Computed values

compound	symmetry	case	theory	lowest optical phonon at the zone centre (negative if imaginary) [cm⁻¹]
TaNbC2	P-6m2, #187	-	DFT-PBEsol	207.8
CuPt-ordered InGaP2	R3m	-2.4% biaxial strain in the (10-10) plane	GFN1-xTB (tight binding)	45.89
chalcopyrite MgSiAs2	-	-	DFT-PBEsol	71.12
white tin (Sn)	-	(001) plane strained biaxially by +2%	DFT-PBEsol	36.64
Cd2SeSO8	Pm, #6	-	SevenNet-0 (machine-learned potential)	58.31
Pb3Ge2Si	P3m1	-	MACE-MPA-0 (machine-learned potential)	25.38
PtCuAl2	Cm, #8	-	SevenNet-0 (machine-learned potential)	95.08
ZnSiN2	P3m1, #156	(0001) plane strained biaxially by +1.2%	PET-OMat-S (machine-learned potential)	182.0